{"formula": "α-cristobalite SiO2 cut along the (101) plane and hydroxylated to 4.9 Q³ Si–OH groups per nm²", "case": "etch step (*NH)SiF(CH3)2 + HCl(g) → *NH2 + SiClF(CH3)2(g) (HCl breaking the last Si-N back bond), simulation cell of 1.63 nm²", "xc": "rev-vdW-DF2//r²SCAN+rVV10", "remark": "r2SCAN+rVV10 missed its lab check on barriers; a higher saddle may lie on the way; the saddle covers only a later part of the step; the saddle covers only part of the step", "energy barrier for the back reaction from the adsorbed product complex [eV]": 0.66}